DFT results

Within r2SCAN+rVV10, Rb3Li2PuBr9 in P-3m1 is found to have a closest Li–Br contact distance of 2.47 angstrom, a closest Pu–Br contact distance of 2.74 angstrom and a closest Rb–Br contact distance of 3.52 angstrom. Within r2SCAN, AlSbO4 in Cmmm, orthorhombic is found to have a closest Al–O contact distance of 1.92 angstrom and a closest Sb–O contact distance of 1.95 angstrom. Pd2PoO4 in I41/a was studied in r2SCAN, where its closest Pd–O contact distance equals 2.03 angstrom and its closest Po–O contact distance equals 2.35 angstrom. La3InSb in Fmmm, orthorhombic was studied in r2SCAN+rVV10, where its nearest-neighbour spacing d(In–In) equals 2.88 angstrom, its nearest-neighbour spacing d(La–La) equals 3.25 angstrom and its closest La–Sb contact distance equals 3.29 angstrom. C17H16Br2N2 in P-1 was studied in r2SCAN+rVV10, where its closest C–H contact distance equals 1.08 angstrom, its nearest-neighbour spacing d(C–C) equals 1.38 angstrom, its closest C–N contact distance equals 1.42 angstrom and its closest C–Br contact distance equals 1.91 angstrom. Within r2SCAN+rVV10, K3NaHf2Se6 in C2/m is found to have a closest Hf–Se contact distance of 2.69 angstrom, a closest Na–Se contact distance of 2.92 angstrom and a closest K–Se contact distance of 3.12 angstrom. TiNi2Ru in P4/mmm, tetragonal was studied in r2SCAN, where its nearest-neighbour spacing d(Ni–Ni) equals 2.56 angstrom and its closest Ti–Ru contact distance equals 2.56 angstrom. Within r2SCAN+rVV10, La2YScSb4 in P2/m, monoclinic is found to have a closest Sc–Sb contact distance of 3.02 angstrom, a closest Y–Sb contact distance of 3.09 angstrom and a closest La–Sb contact distance of 3.20 angstrom. L21 Rh2MnSn was studied in r2SCAN, where its closest Rh–Mn contact distance equals 2.71 angstrom and its closest Rh–Sn contact distance equals 2.71 angstrom. Within r2SCAN, V5Mn4Ru in P4/mmm, tetragonal is found to have a closest V–Mn contact distance of 2.57 angstrom and a closest V–Ru contact distance of 2.60 angstrom. NaBa2PuO6 in Fm-3m, cubic was studied in r2SCAN, where its closest Pu–O contact distance equals 1.99 angstrom, its closest Na–O contact distance equals 2.27 angstrom and its closest Ba–O contact distance equals 3.02 angstrom. Within r2SCAN, K2NaAlO3 in Cmme is found to have a closest Al–O contact distance of 1.76 angstrom, a closest Na–O contact distance of 2.33 angstrom and a closest K–O contact distance of 2.71 angstrom.